First-principles data

scalar-relativistic LDA run on an isolated pair of neutral Cr and W atoms, lowest electronic state found, relative to the separate atoms (remark: not checked against measurements) finished: interatomic potential energy U(r) at r = 0.7 Å = 655.2 eV, interatomic potential energy U(r) at r = 0.8 Å = 362.9 eV, interatomic potential energy U(r) at r = 0.9 Å = 204.5 eV
scalar-relativistic LDA run on neutral Sn atom interacting with a neutral Re atom in vacuum, lowest-lying state found, measured from the free-atom dissociation limit (remark: not checked against measurements; lacks spin-orbit coupling, which matters here) finished: interatomic potential energy U(r) at r = 1.1 Å = 181.4 eV, interatomic potential energy U(r) at r = 1.2 Å = 117.4 eV, interatomic potential energy U(r) at r = 1.3 Å = 76.20 eV, interatomic potential energy U(r) at r = 1.4 Å = 49.63 eV, interatomic potential energy U(r) at r = 1.5 Å = 31.85 eV, interatomic potential energy U(r) at r = 1.6 Å = 19.90 eV
scalar-relativistic ωB97M-V run on an isolated pair of neutral Pd and Os atoms, lowest electronic state found, relative to the separate atoms (remark: not checked against measurements) finished: interatomic potential energy U(r) at r = 0.4 Å = 7846.7 eV, interatomic potential energy U(r) at r = 0.45 Å = 5426.9 eV, interatomic potential energy U(r) at r = 0.5 Å = 3847.4 eV, interatomic potential energy U(r) at r = 0.6 Å = 2086.3 eV, interatomic potential energy U(r) at r = 0.7 Å = 1195.0 eV, interatomic potential energy U(r) at r = 0.8 Å = 694.9 eV
scalar-relativistic CCSD(T) run on neutral Ar atom interacting with a neutral Cu atom in vacuum, lowest-lying state found, measured from the free-atom dissociation limit (remark: not checked against measurements) finished: interatomic potential energy U(r) at r = 1.8 Å = 2.044 eV, interatomic potential energy U(r) at r = 2 Å = 0.938 eV, interatomic potential energy U(r) at r = 2.2 Å = 0.496 eV, interatomic potential energy U(r) at r = 2.4 Å = 0.295 eV, interatomic potential energy U(r) at r = 2.6 Å = 0.184 eV, interatomic potential energy U(r) at r = 2.8 Å = 0.115 eV
scalar-relativistic CCSD(T) run on neutral Mn atom interacting with a neutral Tc atom in vacuum, lowest-lying state found, measured from the free-atom dissociation limit (remark: not checked against measurements) finished: interatomic potential energy U(r) at r = 0.7 Å = 529.7 eV, interatomic potential energy U(r) at r = 0.8 Å = 293.1 eV, interatomic potential energy U(r) at r = 0.9 Å = 168.1 eV, interatomic potential energy U(r) at r = 1 Å = 98.55 eV, interatomic potential energy U(r) at r = 1.1 Å = 57.71 eV, interatomic potential energy U(r) at r = 1.3 Å = 18.02 eV
scalar-relativistic ωB97M-V run on an isolated pair of neutral Se and Lu atoms, lowest electronic state found, relative to the separate atoms (remark: not checked against measurements) finished: interatomic potential energy U(r) at r = 0.8 Å = 491.3 eV, interatomic potential energy U(r) at r = 0.9 Å = 302.9 eV, interatomic potential energy U(r) at r = 1 Å = 190.8 eV, interatomic potential energy U(r) at r = 1.1 Å = 121.7 eV, interatomic potential energy U(r) at r = 1.2 Å = 78.35 eV, interatomic potential energy U(r) at r = 1.3 Å = 51.23 eV
scalar-relativistic PBE0 run on an isolated pair of neutral Ca and Zr atoms, lowest electronic state found, relative to the separate atoms (remark: not checked against measurements) finished: interatomic potential energy U(r) at r = 1.2 Å = 57.03 eV, interatomic potential energy U(r) at r = 1.3 Å = 38.14 eV, interatomic potential energy U(r) at r = 1.4 Å = 25.51 eV, interatomic potential energy U(r) at r = 1.5 Å = 16.95 eV, interatomic potential energy U(r) at r = 1.6 Å = 11.16 eV, interatomic potential energy U(r) at r = 1.8 Å = 4.832 eV
scalar-relativistic ωB97M-V run on neutral V atom interacting with a neutral Br atom in vacuum, lowest-lying state found, measured from the free-atom dissociation limit (remark: not checked against measurements) finished: interatomic potential energy U(r) at r = 2 Å = -2.516 eV
scalar-relativistic LDA run on an isolated pair of neutral N and Rh atoms, lowest electronic state found, relative to the separate atoms (remark: not checked against measurements) finished: interatomic potential energy U(r) at r = 1 Å = 26.42 eV, interatomic potential energy U(r) at r = 1.1 Å = 11.40 eV, interatomic potential energy U(r) at r = 1.2 Å = 2.781 eV, interatomic potential energy U(r) at r = 1.3 Å = -2.050 eV, interatomic potential energy U(r) at r = 1.4 Å = -4.554 eV, interatomic potential energy U(r) at r = 1.5 Å = -5.624 eV
scalar-relativistic r2SCAN run on neutral V atom interacting with a neutral Cd atom in vacuum, lowest-lying state found, measured from the free-atom dissociation limit (remark: not checked against measurements) finished: interatomic potential energy U(r) at r = 0.25 Å = 11251.8 eV, interatomic potential energy U(r) at r = 0.3 Å = 7287.1 eV, interatomic potential energy U(r) at r = 0.35 Å = 4901.7 eV, interatomic potential energy U(r) at r = 0.4 Å = 3426.5 eV, interatomic potential energy U(r) at r = 0.45 Å = 2469.8 eV, interatomic potential energy U(r) at r = 0.5 Å = 1830.7 eV
scalar-relativistic Hartree-Fock run on neutral Ar atom interacting with a neutral Ba atom in vacuum, lowest-lying state found, measured from the free-atom dissociation limit (remark: not checked against measurements) finished: interatomic potential energy U(r) at r = 3.25 Å = 0.364 eV, interatomic potential energy U(r) at r = 3.5 Å = 0.264 eV, interatomic potential energy U(r) at r = 3.75 Å = 0.195 eV, interatomic potential energy U(r) at r = 4 Å = 0.142 eV
scalar-relativistic LDA run on neutral Li atom interacting with a neutral Al atom in vacuum, lowest-lying state found, measured from the free-atom dissociation limit (remark: not checked against measurements) finished: interatomic potential energy U(r) at r = 0.05 Å = 8102.5 eV, interatomic potential energy U(r) at r = 0.07 Å = 5201.1 eV, interatomic potential energy U(r) at r = 0.1 Å = 3123.8 eV, interatomic potential energy U(r) at r = 0.125 Å = 2204.0 eV, interatomic potential energy U(r) at r = 0.15 Å = 1624.5 eV, interatomic potential energy U(r) at r = 0.2 Å = 970.4 eV
scalar-relativistic PBE0 run on an isolated pair of neutral He and Br atoms, lowest electronic state found, relative to the separate atoms (remark: not checked against measurements) finished: interatomic potential energy U(r) at r = 1.3 Å = 5.860 eV, interatomic potential energy U(r) at r = 1.4 Å = 4.142 eV, interatomic potential energy U(r) at r = 1.5 Å = 2.927 eV, interatomic potential energy U(r) at r = 1.6 Å = 2.065 eV, interatomic potential energy U(r) at r = 1.8 Å = 1.020 eV, interatomic potential energy U(r) at r = 2 Å = 0.495 eV
scalar-relativistic Hartree-Fock run on neutral Ni atom interacting with a neutral Tc atom in vacuum, lowest-lying state found, measured from the free-atom dissociation limit (remark: not checked against measurements) finished: interatomic potential energy U(r) at r = 0.3 Å = 7751.7 eV, interatomic potential energy U(r) at r = 0.35 Å = 5207.3 eV, interatomic potential energy U(r) at r = 0.4 Å = 3613.7 eV, interatomic potential energy U(r) at r = 0.45 Å = 2573.6 eV, interatomic potential energy U(r) at r = 0.5 Å = 1887.9 eV, interatomic potential energy U(r) at r = 0.6 Å = 1020.4 eV
scalar-relativistic MP2 run on neutral Na atom interacting with a neutral Cl atom in vacuum, lowest-lying state found, measured from the free-atom dissociation limit (remark: not checked against measurements) finished: interatomic potential energy U(r) at r = 0.125 Å = 9578.8 eV, interatomic potential energy U(r) at r = 0.15 Å = 7050.2 eV, interatomic potential energy U(r) at r = 0.2 Å = 4132.6 eV, interatomic potential energy U(r) at r = 0.25 Å = 2596.2 eV, interatomic potential energy U(r) at r = 0.3 Å = 1733.3 eV, interatomic potential energy U(r) at r = 0.35 Å = 1222.7 eV
scalar-relativistic CCSD(T) run on neutral As atom interacting with a neutral Mo atom in vacuum, lowest-lying state found, measured from the free-atom dissociation limit (remark: not checked against measurements) finished: interatomic potential energy U(r) at r = 1 Å = 160.9 eV, interatomic potential energy U(r) at r = 1.1 Å = 104.3 eV, interatomic potential energy U(r) at r = 1.3 Å = 43.75 eV, interatomic potential energy U(r) at r = 1.4 Å = 27.30 eV, interatomic potential energy U(r) at r = 1.5 Å = 16.28 eV, interatomic potential energy U(r) at r = 1.6 Å = 8.994 eV
scalar-relativistic LDA run on neutral In atom interacting with a neutral Te atom in vacuum, lowest-lying state found, measured from the free-atom dissociation limit (remark: not checked against measurements) finished: interatomic potential energy U(r) at r = 1.4 Å = 48.31 eV, interatomic potential energy U(r) at r = 1.5 Å = 31.00 eV, interatomic potential energy U(r) at r = 1.6 Å = 19.46 eV, interatomic potential energy U(r) at r = 1.8 Å = 6.345 eV, interatomic potential energy U(r) at r = 2 Å = 0.297 eV, interatomic potential energy U(r) at r = 2.2 Å = -2.332 eV
scalar-relativistic ωB97M-V run on neutral Se atom interacting with a neutral Hg atom in vacuum, lowest-lying state found, measured from the free-atom dissociation limit (remark: not checked against measurements) finished: interatomic potential energy U(r) at r = 1.4 Å = 36.40 eV, interatomic potential energy U(r) at r = 1.5 Å = 23.07 eV, interatomic potential energy U(r) at r = 1.6 Å = 14.39 eV, interatomic potential energy U(r) at r = 1.8 Å = 5.056 eV, interatomic potential energy U(r) at r = 2 Å = 1.285 eV, interatomic potential energy U(r) at r = 2.2 Å = -0.011 eV
scalar-relativistic MP2 run on an isolated pair of neutral B and Zr atoms, lowest electronic state found, relative to the separate atoms (remark: not checked against measurements) finished: interatomic potential energy U(r) at r = 0.9 Å = 59.27 eV, interatomic potential energy U(r) at r = 1 Å = 35.44 eV, interatomic potential energy U(r) at r = 1.1 Å = 21.15 eV, interatomic potential energy U(r) at r = 1.2 Å = 11.85 eV, interatomic potential energy U(r) at r = 1.3 Å = 6.152 eV, interatomic potential energy U(r) at r = 1.4 Å = 2.531 eV
scalar-relativistic CCSD(T) run on an isolated pair of neutral Ga and Ir atoms, lowest electronic state found, relative to the separate atoms (remark: not checked against measurements; lacks spin-orbit coupling, which matters here) finished: interatomic potential energy U(r) at r = 1 Å = 178.4 eV, interatomic potential energy U(r) at r = 1.1 Å = 111.5 eV, interatomic potential energy U(r) at r = 1.2 Å = 69.87 eV, interatomic potential energy U(r) at r = 1.3 Å = 43.35 eV, interatomic potential energy U(r) at r = 1.4 Å = 26.30 eV, interatomic potential energy U(r) at r = 1.5 Å = 15.32 eV
scalar-relativistic ωB97M-V run on neutral H atom interacting with a neutral Sn atom in vacuum, lowest-lying state found, measured from the free-atom dissociation limit (remark: not checked against measurements) finished: interatomic potential energy U(r) at r = 0.25 Å = 660.9 eV, interatomic potential energy U(r) at r = 0.3 Å = 447.9 eV, interatomic potential energy U(r) at r = 0.35 Å = 310.2 eV, interatomic potential energy U(r) at r = 0.4 Å = 219.2 eV, interatomic potential energy U(r) at r = 0.45 Å = 158.2 eV, interatomic potential energy U(r) at r = 0.5 Å = 116.7 eV
scalar-relativistic PBE0 run on neutral Mo atom interacting with a neutral Ru atom in vacuum, lowest-lying state found, measured from the free-atom dissociation limit (remark: not checked against measurements) finished: interatomic potential energy U(r) at r = 0.7 Å = 895.6 eV, interatomic potential energy U(r) at r = 0.8 Å = 525.1 eV, interatomic potential energy U(r) at r = 0.9 Å = 305.2 eV, interatomic potential energy U(r) at r = 1 Å = 179.3 eV, interatomic potential energy U(r) at r = 1.1 Å = 106.2 eV, interatomic potential energy U(r) at r = 1.2 Å = 62.10 eV
scalar-relativistic LDA run on an isolated pair of neutral C and Xe atoms, lowest electronic state found, relative to the separate atoms (remark: not checked against measurements) finished: interatomic potential energy U(r) at r = 1 Å = 68.98 eV, interatomic potential energy U(r) at r = 1.1 Å = 44.42 eV, interatomic potential energy U(r) at r = 1.2 Å = 28.12 eV, interatomic potential energy U(r) at r = 1.3 Å = 17.52 eV, interatomic potential energy U(r) at r = 1.4 Å = 10.72 eV, interatomic potential energy U(r) at r = 1.5 Å = 6.375 eV
scalar-relativistic Hartree-Fock run on an isolated pair of neutral Mg and Ta atoms, lowest electronic state found, relative to the separate atoms (remark: not checked against measurements; lacks spin-orbit coupling, which matters here) finished: interatomic potential energy U(r) at r = 0.9 Å = 165.2 eV, interatomic potential energy U(r) at r = 1 Å = 110.5 eV, interatomic potential energy U(r) at r = 1.1 Å = 73.63 eV, interatomic potential energy U(r) at r = 1.2 Å = 49.45 eV, interatomic potential energy U(r) at r = 1.3 Å = 33.74 eV, interatomic potential energy U(r) at r = 1.4 Å = 23.56 eV